Simulation summary

Crystal	Space group	Case	Functional	Work function [eV]
Zr4CuP	P4/mcc	(112) surface	DFT-r2SCAN	3.52
monoclinic SrMnN2	P2_1/c, no. 14	(100)-oriented surface	DFT-r2SCAN	2.13
monoclinic Ag8Zn2Ga	C2/m, no. 12	(111)-oriented surface	DFT-r2SCAN	4.27
Sc6CdTe2	P-62m	(10-10) surface	r²SCAN+rVV10	3.54
cubic Zr2CoNi	Fm-3m, no. 225	(210)-oriented surface	DFT-r2SCAN	3.67
OsSi	Pm-3m	(210) surface	DFT-r2SCAN	4.86
tetragonal Ta5Sn4	I4/m, no. 87	(110)-oriented surface	DFT-r2SCAN	4.51
rhombohedral PbSn2As2	R-3m, no. 166	(01-15)-oriented surface	r²SCAN+rVV10	3.95
orthorhombic NiAuIn	Imma, no. 74	(010)-oriented surface, NM calculation	DFT-r2SCAN	4.18
tetragonal Nb4Fe4Si7	I4/mmm, no. 139	(100)-oriented surface	DFT-r2SCAN	4.90
tetragonal Ni5GeSi	P4/mmm, no. 123	(113)-oriented surface, NM calculation	DFT-r2SCAN	4.85
hexagonal GdCo3B2	P6/mmm, no. 191	(11-21)-oriented surface	DFT-r2SCAN	3.76
BaAg3Cd2	P6/mmm	(11-21) surface	DFT-r2SCAN	3.28
orthorhombic HfNbB3	Cmcm, no. 63	(101)-oriented surface	DFT-r2SCAN	4.01
monoclinic Ag8Cd3Ge4WTe12Se4	Cm, no. 8	(010)-oriented surface	r²SCAN+rVV10	5.07
γ-Ni31Si12	-	(01-12)-oriented surface, NM calculation	DFT-PBEsol	4.88
hexagonal InHf3N2	P6_3/mmc, no. 194	(10-10)-oriented surface	DFT-r2SCAN	3.42
orthorhombic CaAg2Ga	Pnma, no. 62	(110)-oriented surface	DFT-r2SCAN	3.63
tetragonal Zr2Ge	I4/mcm, no. 140	(211)-oriented surface	DFT (LDA)	4.26
tetragonal UNi8	I4/mmm, no. 139	(110)-oriented surface, NM calculation	DFT-r2SCAN	4.78
Sc2BiSe	R-3m	(10-14) surface	r²SCAN+rVV10	3.59
monoclinic Pd8Ge2As	C2/m, no. 12	(20-1)-oriented surface	DFT-r2SCAN	4.75
tetragonal Pd17In4Se4	I4/m, no. 87	(120)-oriented surface	DFT-r2SCAN	4.69
Nb2Te2Se	P21/m	(10-1) surface	r²SCAN+rVV10	4.68
tetragonal MnCuAl2	I4/mmm, no. 139	(112)-oriented surface	DFT-r2SCAN	4.41
tetragonal Sc2Mg2Ni	I4/mmm, no. 139	(105)-oriented surface, NM calculation	r²SCAN+rVV10	3.65
B82-Zr2Al	-	(10-13)-oriented surface	r²SCAN+rVV10	3.69
tetragonal Pr3Si2	P4/mbm, no. 127	(111)-oriented surface	DFT-r2SCAN	3.47
tetragonal Sr2Pt7ZnP3	I-4m2, no. 119	(114)-oriented surface	DFT-r2SCAN	4.16
monoclinic Mo2Be3B2	C2/m, no. 12	(001)-oriented surface	DFT-r2SCAN	3.99
cubic Na3Os4O12	Im-3, no. 204	(100)-oriented surface	r²SCAN+rVV10	4.05
rhombohedral Ba12PtAu6	R-3, no. 148	(01-12)-oriented surface	DFT-r2SCAN	2.26